{"formula": "single Ag atom adsorbed on clean InP(110)", "xc": "transition-state theory on PBEsol with r2SCAN+rVV10's prefactor", "remark": "the same calculation in r2SCAN+rVV10 missed its lab check on barriers", "rate per path of hopping in the second easiest direction (25 °C) [s⁻¹]": 0.0077, "rate per path of hopping in the second easiest direction (100 °C) [s⁻¹]": 5.6, "rate per path of hopping in the second easiest direction (250 °C) [s⁻¹]": 10000, "rate per path of hopping in the second easiest direction (400 °C) [s⁻¹]": 660000}
{"formula": "single Na atom adsorbed on clean GaN(10-10)", "xc": "transition-state theory on PBEsol", "remark": "the same calculation in r2SCAN+rVV10 missed its lab check on barriers; the prefactor is assumed, and may be tenfold off", "rate per path of hopping in the second easiest direction (25 °C) [s⁻¹]": 0.058, "rate per path of hopping in the second easiest direction (100 °C) [s⁻¹]": 48, "rate per path of hopping in the second easiest direction (250 °C) [s⁻¹]": 110000, "rate per path of hopping in the second easiest direction (400 °C) [s⁻¹]": 8.6e+06}